DFT results

- InGaO₃ [R-3]: PBE+D3(BJ) m_h* (harmonic average over directions) 1.711 m_e
- NbMo₂ReS₈, two-dimensional crystal, strained +3% along both in-plane axes: GGA-PBEsol m_h* (harmonic average over directions) 2.857 m_e, total energy per atom referenced to zero strain 24.75 meV/atom, mean normal membrane stress (tension positive) 4.533 N/m
- ScSb₃Se₄Te₂ [R3m], under uniaxial strain of +1% in the [0001] direction: PBE+D3(BJ) (remark: doubtful: the gap is so narrow that the bands may be inverted) m_h* (harmonic average over directions) 0.123 m_e
- α-calcium pentafluoroaluminate [C2/c], [001]–[010] shear strain: +1.5%: PBE+D3(BJ) (remark: doubtful) m_h* (harmonic average over directions) 5.091 m_e
- In3Ga2AlP6 [Cm], +2.25% biaxial strain in the (001) plane, other dimensions held: LDA m_h* (harmonic average over directions) 0.174 m_e, direction-averaged in-plane stress σ_ip (positive for tension) 3.659 GPa
- 4H-silicon carbide [P6₃mc], biaxially strained by -1% in the (0001) plane: WC m_h* (harmonic average over directions) 0.715 m_e [expt.: unstrained SiC (4H, P63mc): hole mass 1 m_e (300 K)]
- Sc₂GaN₃ [P-3m1]: WC m_h* (harmonic average over directions) 0.606 m_e
- zinc-blende Si₀.₅Sn₀.₅: GGA-PBEsol m_h* (harmonic average over directions) 0.085 m_e
- cubic lanthanum aluminate, under uniaxial strain of +3% in the [110] direction: WC m_h* (harmonic average over directions) 0.914 m_e
- ordered ZrS₁.₅Se₀.₅ [P3m1]: PBE+D3(BJ) m_h* (harmonic average over directions) 0.297 m_e, Hill shear modulus 27.12 GPa, isotropic Young's modulus in the Voigt–Reuss–Hill (VRH) scheme 65.90 GPa, c11 129.8 GPa, c12 25.92 GPa
- NaLaHfSnO₆ [I-4], under uniaxial strain of -1.6% in the [110] direction: MS2 m_h* (harmonic average over directions) 1.718 m_e
- La₃NbO₇ [Cmcm], under uniaxial strain of -1.2% in the [100] direction: r²SCAN m_h* (harmonic average over directions) 2.206 m_e, total energy per atom referenced to zero strain 1.202 meV/atom, applied uniaxial stress (σ > 0 for tension) -2.073 GPa
- ordered Hf₀.₄Zr₀.₆O₂ [I4/mmm], biaxially strained by -0.5% in the (001) plane: GGA-PBE m_h* (harmonic average over directions) 0.743 m_e, total energy per atom referenced to zero strain 1.186 meV/atom, direction-averaged in-plane stress σ_ip (positive for tension) -3.046 GPa
- La₂TaSbO₈ [Cm]: GGA-PBEsol (remark: doubtful) m_h* (harmonic average over directions) 2.549 m_e
- GaBN₂ [P-4m2]: GGA-PBEsol m_h* (harmonic average over directions) 0.539 m_e
- orthorhombic tridymite (silica) [C222₁]: GGA-PBEsol (remark: doubtful) m_h* (harmonic average over directions) 2.349 m_e
- Pb₂SbNbO₆ [Pmm2]: GGA-PBEsol (remark: doubtful) m_h* (harmonic average over directions) 1.576 m_e
- ordered Cd₀.₂Hg₀.₂Zn₀.₆S [R3m]: GGA-PBEsol m_h* (harmonic average over directions) 0.334 m_e
- ordered Ba₂Zr₀.₅Ti₀.₅SnO₆ [I4/mmm], biaxially strained by +2% in the (100) plane: revPBE (remark: doubtful) m_h* (harmonic average over directions) 1.372 m_e
- β-lutetium borate, biaxially strained by -1% in the (0001) plane: PBE+D3(BJ) m_h* (harmonic average over directions) 1.311 m_e, total energy per atom referenced to zero strain 2.142 meV/atom, direction-averaged in-plane stress σ_ip (positive for tension) -2.815 GPa
- Li4BaN2 [I41/amd], -0.5% biaxial strain in the (110) plane: PBE+D3(BJ) (remark: doubtful) m_h* (harmonic average over directions) 1.951 m_e
- Li₂ZrSO₆ [R3]: GGA-PBEsol (remark: doubtful) m_h* (harmonic average over directions) 2.199 m_e
- K₂TaVO₆ [P4/mmm]: r²SCAN (remark: doubtful: the gap is so narrow that the bands may be inverted) m_h* (harmonic average over directions) 1.683 m_e
- MgCdZn3S5 [R3m]: rSCAN m_h* (harmonic average over directions) 0.605 m_e
- ZrS₂ (zirconium disulfide) [P2₁/c], +1.6% (010) biaxial strain, out-of-plane dimension fixed: GFN1-xTB (tight binding) m_h* (harmonic average over directions) 0.803 m_e, total energy per atom referenced to zero strain 4.713 meV/atom, direction-averaged in-plane stress σ_ip (positive for tension) 2.172 GPa
- BiAlO₃ [P6₃/mmc], in the unit cell of LuAlO₃: r²SCAN m_h* (harmonic average over directions) 1.214 m_e
- Pb₂TiSnO₆ [Pmm2], biaxially strained by -0.75% in the (100) plane: revPBE m_h* (harmonic average over directions) 0.597 m_e
- ordered Mg₀.₅Hg₀.₅In₂S₄ [F-43m], +4.5% (110) biaxial strain, out-of-plane dimension fixed: GLLB-SC m_h* (harmonic average over directions) 1.126 m_e
- HgGaAlO4 [R3m]: GGA-PBEsol (remark: doubtful) m_h* (harmonic average over directions) 0.757 m_e
- ordered MgZr₀.₅Ti₀.₅O₃ [I4mm]: r²SCAN (remark: doubtful) m_h* (harmonic average over directions) 1.484 m_e
- diopside (calcium magnesium metasilicate), biaxially strained by +2% in the (001) plane: r²SCAN m_h* (harmonic average over directions) 1.980 m_e, total energy per atom referenced to zero strain 5.696 meV/atom, direction-averaged in-plane stress σ_ip (positive for tension) 4.354 GPa
- In₅ScN₆ [P31m], in the unit cell of In₅AlN₆: GGA-PBEsol (remark: doubtful) m_h* (harmonic average over directions) 0.378 m_e